First-principles data

Crystal  Space group  Case  Theory  Remark  Formation energy E_f [eV]
tetragonal Zn5S2SeTe2  I-4m2, tetragonal  v_S^{0} center, 30-atom cell, from the pure elements  PBEsol  -  3.4
Co2PtNi2Al3  Cmmm  neutral Co vacancy, 32-atom cell, from the pure elements  mBEEF  doubtful: it includes the strain energy of another functional's geometry  -1.0
orthorhombic In8PAs6Sb  Pmm2, orthorhombic  v_In^{0} center (next to 2 As, 1 P and 1 Sb), 32-atom cell, from the pure elements  PBEsol  doubtful  2.4
tetragonal NbPt9Zn2  P4/mmm, tetragonal  v_Pt^{0} center (site 4 of 4), 24-atom cell, from the pure elements  r2SCAN  -  1.7
tetragonal TiNi2Si2  I4/mmm, tetragonal  C_i^{0} center, 25-atom cell, from the pure elements  BEEF-vdW  doubtful: it includes the strain energy of another functional's geometry  2.0
tetragonal RuCo2Ni3Al6  I4mm, tetragonal  v_Al^{0} center (site 3 of 3), 24-atom cell, from the pure elements  HSE06  doubtful: it includes the strain energy of another functional's geometry  3.7
orthorhombic FrRbSb3  Fmmm, orthorhombic  v_Sb^{0} center (site 1 of 2), 30-atom cell, from the pure elements  HSE06  doubtful: it includes the strain energy of another functional's geometry  1.5
monoclinic Y2Au2Si3  P2_1/m, monoclinic  Au_Si^{0} center (3-fold site), 28-atom cell, from the pure elements  r2SCAN  doubtful  -0.5
cubic SrPdAg4  F-43m, cubic  Pd_Ag^{0} center, 24-atom cell, from the pure elements  r2SCAN  -  -0.4
Cd5HgSSe5  R3  neutral Cd interstitial, 24-atom cell, from the pure elements  PBEsol  -  0.6
rhombohedral Cd5Zn2S6Se  R3m, rhombohedral  v_S^{0} center (site 3 of 6), 42-atom cell, from the pure elements  r2SCAN  -  2.9
Hg3Zn3SeTe5  Pm  neutral Hg vacancy (site 2 of 3), 24-atom cell, from the pure elements  LDA  doubtful: it includes the strain energy of another functional's geometry  2.0
cubic Ni4CuIn  F-43m, cubic  v_In^{0} center, 24-atom cell, from the pure elements  HSE06  not the ground state; doubtful: it includes the strain energy of another functional's geometry  3.2
Zr4GaSi  I422  neutral Zr interstitial, 24-atom cell, from the pure elements  PET-OMAD-S (machine-learned potential)  doubtful  4.7
cubic MgTiNi4  F-43m, cubic  v_Mg^{0} center, 24-atom cell, from the pure elements  MS2  doubtful: it includes the strain energy of another functional's geometry  2.3
trigonal NbTi2Si2C5  P3m1, trigonal  v_C^{0} center (next to 3 Nb and 1 Si), 30-atom cell, from the pure elements  r2SCAN  -  0.9
MgYPt2  Fm-3m  neutral Y vacancy, 32-atom cell, from the pure elements  PET-MAD-S 1.6 (machine-learned potential)  -  3.6
Mg2Au9Zn  P4/mmm  neutral Au vacancy (site 1 of 4), 24-atom cell, from the pure elements  PET-MAD-S 1.6 (machine-learned potential)  -  0.4
orthorhombic TaNb7P8  Amm2, orthorhombic  v_Nb^{0} center (site 4 of 5), 32-atom cell, from the pure elements  HSE06  doubtful: it includes the strain energy of another functional's geometry  5.2
trigonal InGa3Sb4  P3m1, trigonal  Ga_In^{0} center, 32-atom cell, from the pure elements  r2SCAN  -  -0.1
SrAg2S2  I41/amd  neutral Sr vacancy, 30-atom cell, from the pure elements  rVV10  doubtful: it includes the strain energy of another functional's geometry  6.6
rhombohedral CdAl4P4Se  R3m, rhombohedral  P_Al^{0} center (site 1 of 4), 40-atom cell, from the pure elements  r2SCAN  -  3.3
Ta2MoVS8  Pmm2  neutral H interstitial, 24-atom cell, from the pure elements  PET-OMat-S (machine-learned potential)  doubtful: it includes the strain energy of another functional's geometry  -0.1
rhombohedral Mo3Se3I  R-3, rhombohedral  I_Mo^{0} center, 28-atom cell, from the pure elements  optB88-vdW  doubtful: it includes the strain energy of another functional's geometry  4.3